* trigonal RuInLiH6 (space group P312, #149): GGA-PBEsol bulk modulus K 48 GPa
* rhombohedral FeInLa2O6 (space group R-3, #148), with the lattice vectors of La2GaFeO6: optB86b-vdW magnetic moment per atom 0.10 μB per atom
* HfTiSe2Te2 (space group P3m1), -1% biaxial strain in the (0001) plane: optB88-vdW electronic DOS in a window of about ±0.2 eV centered on the Fermi energy 0.313 states/eV per atom, elastic strain energy 2.078 meV per atom, mean biaxial stress (tension positive) -1.094 GPa
* orthorhombic WNb2Ta3 (space group Cmmm, #65): revTPSS (remark: doubtful: it includes the strain energy of another functional's geometry) heat of formation -0.02 eV/atom
* tetragonal TaInPb2O6 (space group P4/mmm, #123): GGA-PBEsol volume per atom 13.7 Å³ per atom
* CoGaSn (space group F-43m): vdW-DF3-opt1 electronic DOS in a window of about ±0.2 eV centered on the Fermi energy 0.666 states/eV per atom, average vF 6.075 10⁵ m/s
* hexagonal InCo5 (space group P-62m, #189): PBEsol+DMFT largest lasting magnetic moment of any d shell in the paramagnetic regime 0.771 μB, largest unscreened (instantaneous) d-shell local moment 1.602 μB, effective mass enhancement 2.268
* tetragonal Zn2Ba2OSe2F2 (space group I4/mmm, #139): SevenNet-l3i5 (machine-learned potential) bulk modulus K 66 GPa
* LaCoGa5 (space group P4/mmm): PET-OMat-S (machine-learned potential) bulk modulus K 75 GPa
* hexagonal PbMn3 (space group P6_3/mmc, #194): r²SCAN (remark: doubtful) bulk modulus K 61 GPa
* tetragonal GaInCuAuSe4 (space group I-4, #82): HSE me* 0.06 mₑ
* BeZnS2 (space group Pmn21): PET-OMAD-S (machine-learned potential) volume per atom 16.5 Å³ per atom
* hexagonal RuTaGe (space group P-6m2, #187): PET-MAD-S 1.6 (machine-learned potential) (remark: without LO-TO splitting) top zone-centre optical mode 243 cm^-1
* trigonal ordered Hg0.5Zn0.5S0.75Te0.25 (space group P3m1, #156): HSE (remark: doubtful: the run may have ended in a false, metastable or unconverged electronic or spin state) computed E_gap 0.17 eV
* orthorhombic ordered Ga0.8Al0.2P0.8As0.2 (space group Imm2, #44), -1.6% biaxial strain parallel to (010): r²SCAN lattice constant a 3.828 angstrom, b 3.926 angstrom, c lattice constant 27.04 angstrom, ρ 4.125 g/cc, mean nearest-neighbor separation 2.351 angstrom, shortest Ga–neighbor distance in the first coordination shell 2.342 angstrom
* Mn3Co (space group Pm-3m): r2SCAN+rVV10 (remark: doubtful) electronic DOS in a window of about ±0.2 eV centered on the Fermi energy 1.276 states/eV per atom, average vF 3.057 10⁵ m/s